DFT results

Compound	System	Theory	Remark	Result
amorphous Si3N4 with 4.3 NH2 and 4.3 NH per nm²	H2O adsorbed on a full inhibitor layer of CF3COOH (bound by CF3COOH + NH2* → C2O2F3* + NH3; 3.4 per nm²), 1.16 nm² cell	r2SCAN+rVV10	one patch of a glass that a learned potential made; the slab has a lower form	shortest adsorbate–surface O–H distance (O of the adsorbate, H of the surface) 1.89 angstrom; shortest adsorbate–surface H–N distance (H of the adsorbate, N of the surface) 2.21 angstrom; net molecular charge in the adsorbed state (Bader partitioning) 0.00 e
methylated amorphous SiO2 (a model of SiOCH), with 2.8 Si-CH3 and 1.4 OH per nm²	butyltrihydroxysilane adsorbed, 1.45 nm² cell	r2SCAN+rVV10	one patch of a glass that a learned potential made; the slab may have a lower form	shortest adsorbate–surface O–H distance (O of the adsorbate, H of the surface) 1.71 angstrom; shortest adsorbate–surface H–O distance (H of the adsorbate, O of the surface) 1.95 angstrom; net molecular charge in the adsorbed state (Bader partitioning) 0.01 e
OH-terminated 4H-SiC(0001) (one OH per surface Si atom)	RuO4 adsorbed, supercell area of 0.98 nm²	r2SCAN+rVV10	an electron probably moves on adsorption; on the hexagonally stacked one of this polytype's two terraces	shortest adsorbate–surface O–H distance (O of the adsorbate, H of the surface) 2.11 angstrom; net molecular charge in the adsorbed state (Bader partitioning) -0.02 e
a-Al₂O₃ with a surface OH coverage of 7.2 per nm²	MoO2Cl2 adsorbed on a full inhibitor layer of CF3C2H4SH (bound by CF3C2H4SH + OH* → C3H4SF3* + H2O; 2.7 per nm²), supercell area of 1.11 nm²	r2SCAN+rVV10	one patch of a glass that a learned potential made; the slab has a lower form	shortest adsorbate–surface O–H distance (O of the adsorbate, H of the surface) 1.91 angstrom; shortest adsorbate–surface Cl–H distance (Cl of the adsorbate, H of the surface) 2.18 angstrom; closest approach of the molecule's Mo to any inhibitor S atom 2.46 angstrom; precursor Mo height above the top non-hydrogen atom of the undisturbed layer -2.9 angstrom; net molecular charge in the adsorbed state (Bader partitioning) -0.36 e
amorphous WO₃ with an OH density of 4.1 nm⁻², as a model of native W oxide	butylphosphonic acid adsorbed, supercell area of 1.46 nm²	r2SCAN+rVV10	one patch of a glass that a learned potential made	shortest adsorbate–surface O–H distance (O of the adsorbate, H of the surface) 1.35 angstrom; shortest adsorbate–surface H–O distance (H of the adsorbate, O of the surface) 1.68 angstrom; shortest adsorbate–surface P–H distance (P of the adsorbate, H of the surface) 2.57 angstrom; maximum O-H bond strain in the molecule on adsorption 3 %; net molecular charge in the adsorbed state (Bader partitioning) 0.07 e
a-Ta₂O₅ with a surface OH coverage of 4.7 per nm²	H2O adsorbed on a full inhibitor layer of trimethoxy(propyl)silane (bound by Si(nPr)(OMe)3 + H* → SiC5H13O2* + CH4O; 1.6 per nm²), supercell area of 1.27 nm²	r2SCAN+rVV10	one patch of a glass that a learned potential made; the slab has a lower form	shortest adsorbate–surface O–H distance (O of the adsorbate, H of the surface) 1.76 angstrom; shortest adsorbate–surface H–O distance (H of the adsorbate, O of the surface) 1.92 angstrom; net molecular charge in the adsorbed state (Bader partitioning) 0.01 e